## AgBrCl6Rb2 in I4/mmm, tetragonal
r²SCAN with spin–orbit coupling results
spin splitting of the valence band: 0.00 meV
linear spin-splitting coefficient for holes: 0.00 eV Å
conduction band spin-splitting energy: 0.00 meV
spin-splitting strength α in the conduction band: 0.00 eV Å

## C11H18N6 in P-1, triclinic
r²SCAN with spin–orbit coupling results
spin splitting of the valence band: 0.00 meV
linear spin-splitting coefficient for holes: 0.00 eV Å
conduction band spin-splitting energy: 0.00 meV
spin-splitting strength α in the conduction band: 0.00 eV Å

## K4ZnBi2 in C2221
r²SCAN with spin–orbit coupling results
spin splitting of the valence band: 7 meV
linear spin-splitting coefficient for holes: 0.12 eV Å
conduction band spin-splitting energy: 0.00 meV

## CsTaH2Cl8 in P-1
r²SCAN with spin–orbit coupling results
spin splitting of the valence band: 0.00 meV
linear spin-splitting coefficient for holes: 0.00 eV Å
conduction band spin-splitting energy: 0.00 meV
spin-splitting strength α in the conduction band: 0.00 eV Å

## N2OSrTa in C2/m, monoclinic
r²SCAN with spin–orbit coupling results
spin splitting of the valence band: 0.00 meV
linear spin-splitting coefficient for holes: 0.00 eV Å
conduction band spin-splitting energy: 0.00 meV
spin-splitting strength α in the conduction band: 0.00 eV Å

## MoO6W in R3m, rhombohedral
r²SCAN with spin–orbit coupling results
spin splitting of the valence band: 0.00 meV
conduction band spin-splitting energy: 160 meV

## CaGeO5Pb in C2/c, monoclinic
r²SCAN with spin–orbit coupling results
spin splitting of the valence band: 0.00 meV
linear spin-splitting coefficient for holes: 0.00 eV Å
conduction band spin-splitting energy: 0.00 meV
spin-splitting strength α in the conduction band: 0.00 eV Å

## C10H14N8O5 in Pmmn, orthorhombic
r²SCAN with spin–orbit coupling results
spin splitting of the valence band: 0.00 meV
linear spin-splitting coefficient for holes: 0.00 eV Å
conduction band spin-splitting energy: 0.00 meV
spin-splitting strength α in the conduction band: 0.00 eV Å